{"compound": "Al5RhW4", "space_group": "#83", "method": "GGA-PBEsol", "V/N [Å^3/atom]": 14.7}
{"compound": "SrPb2Br5Cl", "space_group": "Cm", "method": "GGA-PBEsol", "lowest zone-centre optic mode frequency (negative when imaginary) [cm^-1]": 16.17, "mean electronic dielectric constant ε_∞": 4.296, "orientationally averaged refractive index in the long-wavelength limit": 2.073}
{"compound": "Au3Cu", "space_group": "Pm-3m", "system": "+2% biaxial strain in the (110) plane, other dimensions held", "method": "WC", "remark": "doubtful: the k-mesh, or the interpolation on it, may be too coarse", "electronic density of states near the Fermi level (within about 0.2 eV) [states/eV per atom]": 0.340, "mean magnitude of the group velocity on the Fermi surface [10⁵ m/s]": 8.388}
{"compound": "Al2ScYN4", "space_group": "#99", "method": "MACE-MPA-0 (machine-learned potential)", "remark": "without LO-TO splitting", "highest phonon wavenumber at q = 0 (without LO–TO splitting) [cm^-1]": 773}
{"compound": "AlZr2", "space_group": "#139", "method": "r2SCAN meta-GGA", "electronic density of states near the Fermi level (within about 0.2 eV) [states/eV per atom]": 0.777, "mean magnitude of the group velocity on the Fermi surface [10⁵ m/s]": 3.927, "free-carrier plasma energy averaged over all directions [eV]": 4.557, "basal-plane Drude plasma energy ħω_p [eV]": 4.904, "intraband plasma energy for polarisation parallel to the c axis [eV]": 3.768, "directionally averaged resistivity–mean free path product [10⁻¹⁶ Ω m²]": 11.42}
{"compound": "chlorine monofluoride (ClF)", "space_group": "#14", "system": "under an applied pressure of 4.5 GPa", "method": "DFT-LDA", "lowest zone-centre optic mode frequency (negative when imaginary) [cm^-1]": 80.24}
{"compound": "dipotassium ditelluride (KTe)", "space_group": "#194", "method": "r2SCAN meta-GGA", "lowest zone-centre optic mode frequency (negative when imaginary) [cm^-1]": 31.90}
{"compound": "Ga3In4Sb7", "space_group": "#160", "method": "GGA-PBEsol", "V/N [Å^3/atom]": 32.0}